* an In vacancy with added 3 H near the interface of amorphous HfO2 on amorphous In2O3, 3.0 Å into the amorphous In2O3 from interface 1: HSE06 (remark: one site in one model; shallow levels aren't counted; includes a wider rearrangement of the stack) stable charge with the Fermi level at the VBM of amorphous In2O3 6 e, stable charge with the Fermi level at the CBM of amorphous In2O3 0.00 e